Crystal	Symmetry	Method	Theoretical band gap [eV]
tetragonal Al4Ir5Ta	P4/mmm, tetragonal	HSE06	0.00